We ran LDA on Sn incorporated on the Ga sublattice (Sn_Ga) (site 2 of 3) in orthorhombic Al1 Ga5 Sb6 [Pmm2, #25] (1/10 substitution) (remark: doubtful) and found that its substitutional energy is 0.82 eV.
We ran r²SCAN on Ag incorporated on the Mg sublattice (Ag_Mg) in rhombohedral Mg1 O6 Sc2 Sn1 [R3, #146] (1/4 substitution) and found that its substitutional energy is 6.82 eV.
When Fe incorporated on the Al sublattice (Fe_Al) in sodalite-type tetracalcium trialuminate (1/12 substitution) is calculated with LDA (remark: doubtful: it includes the strain energy of another functional's geometry), the substitutional energy is 5.35 eV.
We ran PET-OMat-S (machine-learned potential) on Mo incorporated on the Ta sublattice (Mo_Ta) in trigonal N1 Ta1 V1 [P3m1, #156] (1/9 substitution) and found that its substitutional energy is 0.76 eV.
When Rh incorporated on the Si sublattice (Rh_Si) in tetragonal yttrium disilicide (1/20 substitution) is calculated with SCAN+rVV10 (remark: doubtful: it includes the strain energy of another functional's geometry), the substitutional energy is -3.36 eV.
We ran N12 on Ag incorporated on the Zn sublattice (Ag_Zn) in stannite Cu₂ZnSiTe₄ (1/4 substitution) (remark: doubtful: it includes the strain energy of another functional's geometry) and found that its substitutional energy is 0.69 eV.
When Fe incorporated on the Nb sublattice (Fe_Nb) in monoclinic Nb2 O8 Ta1 V1 [P2/m, #10] (1/4 substitution) is calculated with HSE, the substitutional energy is 0.46 eV.
When Bi incorporated on the Sn sublattice (Bi_Sn) (site 2 of 3) in monoclinic Ge4 Se2 Sn3 Te5 [Cm, #8] (1/9 substitution) is calculated with r²SCAN (remark: doubtful: it includes the strain energy of another functional's geometry), the substitutional energy is 0.59 eV.
When Au incorporated on the Sn sublattice (Au_Sn) in 4H-tin disulfide [P6₃mc, #186] (1/18 substitution) is calculated with LDA (remark: doubtful: it includes the strain energy of another functional's geometry), the substitutional energy is 1.96 eV.
When W incorporated on the Ti sublattice (W_Ti) (site 2 of 2) in orthorhombic Ge8 Nb1 Ti3 [C222, #21] (1/6 substitution) is calculated with PET-OMat-S (machine-learned potential), the substitutional energy is 1.54 eV.
When Cu incorporated on the Co sublattice (Cu_Co) in tetragonal Ag1 Al2 Co1 [I4̄m2, #119] (1/9 substitution) is calculated with r²SCAN (remark: doubtful: it includes the strain energy of another functional's geometry), the substitutional energy is -0.07 eV.
We ran HSE on Ga substituting for Ge (site 1 of 3) in Sn2Ge3S2Se3 [Cm] (1 in 9) (remark: doubtful: it includes the strain energy of another functional's geometry) and found that its substitutional energy is -0.21 eV.
We ran HSE on Al incorporated on the Pt sublattice (Al_Pt) in trigonal B1 Pt2 Y1 [P3₂12, #153] (1/18 substitution) (remark: doubtful: it includes the strain energy of another functional's geometry) and found that its substitutional energy is 2.49 eV.
When Sr incorporated on the Hf sublattice (Sr_Hf) (13-fold site) in tetragonal Hf5 Te4 [I4/m, #87] (1/15 substitution) is calculated with SevenNet-l3i5 (machine-learned potential), the substitutional energy is 0.41 eV.
When Nb substituting for Si in Pt2Si [I4/mmm] (1 in 8) is calculated with HSE (remark: doubtful: it includes the strain energy of another functional's geometry), the substitutional energy is 2.01 eV.
We ran PET-MAD-S 1.6 (machine-learned potential) on Al incorporated on the Si sublattice (Al_Si) (site 3 of 9) in monoclinic ordered Sn₀.₄₃₇₅Si₀.₅₆₂₅ [Cm, #8] (1/27 substitution) and found that its substitutional energy is 0.37 eV.
When Mo incorporated on the Ta sublattice (Mo_Ta) in hexagonal Ni3 Ta1 [P6₃/mmc, #194] (1/6 substitution) is calculated with optB88-vdW (remark: doubtful: it includes the strain energy of another functional's geometry), the substitutional energy is 1.19 eV.
We ran GGA-PBEsol on Li incorporated on the Mg sublattice (Li_Mg) in monoclinic Au3 Cu1 Mg1 [C2/c, #15] (1/6 substitution) and found that its substitutional energy is 0.21 eV.
We ran LDA on Cd incorporated on the Sn sublattice (Cd_Sn) in antiperovskite Y₃SnC (1/8 substitution) (remark: doubtful: it includes the strain energy of another functional's geometry) and found that its substitutional energy is 1.21 eV.
We ran PET-OMAD-S (machine-learned potential) on Ag incorporated on the Al sublattice (Ag_Al) (site 1 of 2) in D022 niobium trialuminide [I4/mmm, #139] (1/27 substitution) and found that its substitutional energy is 1.05 eV.
When Ga substituting for Al (site 2 of 4) in ScHf3Al8 [Cm] (1 in 24) is calculated with r²SCAN, the substitutional energy is 0.04 eV.
We ran SevenNet-l3i5 (machine-learned potential) on S substituting for N in Ti5Ge3N [P63/mcm] (1 in 4) and found that its substitutional energy is 0.63 eV.
We ran GGA-PBEsol on Au substituting for Cd (next to 1 S and 3 Te) in Cd3Zn5S2Te6 [Cm] (1 in 6) and found that its substitutional energy is 1.22 eV.
We ran SevenNet-0 (machine-learned potential) on Ca incorporated on the Ba sublattice (Ca_Ba) in monoclinic Ba2 La1 Nb1 O6 [C2/m, #12] (1/6 substitution) and found that its substitutional energy is 0.32 eV.